| compound | space group | case | theory | remark | result |
|---|---|---|---|---|---|
| CoO<sub>2</sub>Pd delafossite | - | Cd<sub>Co</sub>, 1 out of 7 | r²SCAN | doubtful | substitution energy 2.87 eV |
| Ta<sub>5</sub>TiW<sub>6</sub> | Immm, orthorhombic | - | r2SCAN+SOC | - | volume 16.7 Å³/atom |
| WCr2 | Fd-3m | neutral Cr-on-W antisite, 24-atom cell, Cr-rich | PBEsol | - | defect formation energy 0.82 eV |
| C<sub>3</sub>Ga<sub>2</sub>Hf<sub>8</sub>N<sub>3</sub> | P-3m1, trigonal | V<sub>Hf</sub><sup>0</sup> (next to 3 N), cell size N<sub>atoms</sub> = 48 | r2SCAN+SOC | - | density of states within about 0.4 eV of the Fermi level 0.242 states/eV per atom |
| CdSSeZn | Pm, monoclinic | (010) facet, 6.0-Å-thick slab | vdW-DF-cx | - | ionization energy 5.91 eV |
| Ag<sub>3</sub>K<sub>3</sub>Sb<sub>2</sub> | R-3m, rhombohedral | - | r2SCAN+rVV10 | - | calculated widest gap near the Fermi level 1.349 eV; calculated gap between filled and empty levels 1.349 eV |
| MoRh<sub>2</sub> | Pnma, orthorhombic | (001) facet, 4.1-Å-thick slab | r2SCAN+SOC | doubtful: it includes the strain energy of another functional's geometry | surface energy 2.84 J/m2 |
| GaTaO4 | C2/m | (110) surface, 7.2 Å film | HSE06 | - | mean distance to the nearest neighbour 1.858 Å; distance between the film's outermost nuclei 6.046 Å; shortest distance between two atoms 1.776 Å |
| IrO<sub>4</sub>Ru | Cmmm, orthorhombic | V<sub>Ir</sub><sup>0</sup>, 24-atom supercell, elemental reference states | r²SCAN | - | defect formation energy 3.55 eV |
| MnO<sub>4</sub>Sb | P2/c, monoclinic | - | r²SCAN | - | volume 10.9 Å³/atom |
| Co<sub>2</sub>Fe<sub>3</sub> | P4/mmm, tetragonal | (110) facet, 7.9-Å-thick slab | r²SCAN | - | surface energy 2.69 J/m2 |
| Ni2PO5 | Fddd | - | HSE06 | doubtful: the cells may be in different spin or electronic states, so their differences needn't come from the stated change | density of states within about 0.4 eV of the Fermi level 0.091 states/eV per atom; largest spin moment on one atom 1.525 μB |